formula  case  method  remark  result
reaction GeH2(SiH3)-H + F⁻ (Ge-H cleavage, aqueous, SiGe cluster model)  3 further explicit waters, etchant at 1 mol/L, direct path with no adduct  LC-ωPBE-D3(BJ)/SMD//B3LYP-D4  this method missed its lab check  Gibbs energy of the transition state relative to the separated reactants (Ge-F forms, Ge-O forms, Ge-H breaks and H transfer, 25 °C) 174.5 kJ/mol
oxidation in water of the germanium–hydrogen bond of GeH(GeH3)2-H, a cluster representing germanium, by Br2  3 further explicit waters, etchant at 1 mol/L, one-step oxidation  LC-ωPBE-D3(BJ)/SMD//B3LYP-D4  this method missed its lab check; no saddle was found, so a constrained structure stands in for it  ΔG‡ relative to separated reactants (Ge-Br and H-Br forming, Ge-H and Br-Br breaking, 25 °C) 25.9 kJ mol⁻¹
the aqueous cleavage of the Ge-Ge bond of GeH2(GeH3)-GeH3 (a cluster model of germanium) by HF  4 further explicit waters, etchant at 1 mol/L, direct path with no adduct  r2SCAN-D4/SMD//B3LYP-D4  this method missed its lab check; a structure keeps a stray imaginary mode  ΔG_TS vs. isolated reactants (Ge–F formation + Ge–Ge scission + 4 H transfers, T = 25 °C) 147.5 kJ mol⁻¹
Ge-H bond oxidation of GeH3-H by H2O2/HCl in water  3 further explicit waters, etchant at 1 mol/L, its parts already together, one-step oxidation  ωB97M-V/C-PCM//B3LYP-D4  this method missed its lab check; probably too high, as this functional overestimates saddles with a long O-O bond  ΔG‡ relative to separated reactants (Ge-O and H-O forming, Ge-H and O-O breaking, 25 °C) 135.0 kJ mol⁻¹